{"formula": "SnSi₅", "sg": "Amm2, #38", "xc": "DFT-PBEsol", "remark": "doubtful: it includes the strain energy of another functional's geometry", "formation energy per atom [eV atom⁻¹]": 0.09}
{"formula": "NaTlTe₂", "sg": "I4̄m2, #119", "xc": "PET-MAD-S 1.6 (machine-learned potential)", "formation energy per atom [eV atom⁻¹]": -0.39}
{"formula": "ordered MoSe₁.₅Te₀.₅", "sg": "Imm2, #44", "xc": "r2SCAN+rVV10", "remark": "doubtful: it includes the strain energy of another functional's geometry", "formation energy per atom [eV atom⁻¹]": -0.62}
{"formula": "CdZn2Se3", "sg": "P3m1", "case": "P3m1 order with 17% unlike pairs", "xc": "DFT-PBEsol", "remark": "doubtful: it includes the strain energy of another functional's geometry", "formation energy per atom [eV atom⁻¹]": -0.55}
{"formula": "ZrNb2N3", "sg": "P4/mmm", "xc": "revPBE", "remark": "doubtful: it includes the strain energy of another functional's geometry", "formation energy per atom [eV atom⁻¹]": -1.27}
{"formula": "ordered Mg₀.₅Cd₀.₅O", "sg": "R3̄m, #166", "xc": "LAK", "remark": "doubtful: it includes the strain energy of another functional's geometry", "formation energy per atom [eV atom⁻¹]": -2.12}
{"formula": "InGa₂AlO₆", "sg": "Cm, #8", "xc": "DFT-PBEsol", "formation energy per atom [eV atom⁻¹]": -2.14}
{"formula": "ordered Cd₀.₅Zn₀.₅Te", "sg": "P4̄m2, #115", "xc": "DFT-PBEsol", "formation energy per atom [eV atom⁻¹]": -0.37}